Simulation summary

monoclinic Ti4GaSbO12 (P2/m) by r2SCANh → calculated Eg^SOC 3.47 eV, crystallographic density Dx 5.03 g/cm³, decomposition energy (negative if stable) 18 meV/atom
AgAs15O40 (C2) by HSE → calculated Eg^SOC 2.06 eV
triclinic Ti7K7SbTe13 (P1) by r²SCAN → calculated Eg^SOC 0.18 eV
monoclinic GaSc2Fe4MnY8O24 (P2_1/c) by HSE → calculated Eg^SOC 2.37 eV
orthorhombic Y9Sb7O24 (Cmm2) by HSE → calculated Eg^SOC 3.54 eV
monoclinic Ti3AlTbCa3O12 (Pc) by HSE (remark: 4f levels left out) → calculated Eg^SOC 4.41 eV
Sr7Ta4V2O21 (P1) by r²SCAN → calculated Eg^SOC 0.59 eV
tetragonal VMn4Cu3Te8 (P-42m) by HSE → calculated Eg^SOC 0.62 eV
triclinic TiMnCa2Sr2Ge2O12 (P1) by HSE → calculated Eg^SOC 2.80 eV
Ca3DyAlTi3O12 (Pc) by B3LYP (remark: 4f levels left out) → calculated Eg^SOC 4.67 eV
Na2Ba5Sr10Si32 (P1) by HSE → calculated Eg^SOC 1.23 eV
triclinic Sn2ScSbS6 (P1) by HSE06+D3 → calculated Eg^SOC 1.43 eV, decomposition energy (negative if stable) 4 meV/atom
triclinic V8La7O24 (P1) by r²SCAN → calculated Eg^SOC 0.14 eV
rhombohedral Ti6In3Sc2S16 (R3m) by r²SCAN → calculated Eg^SOC 0.10 eV
monoclinic Pt8ReO32PS6 (P2) by HSE → calculated Eg^SOC 1.35 eV
monoclinic In4CaNa15O9F11 (Pm) by HSE → calculated Eg^SOC 1.91 eV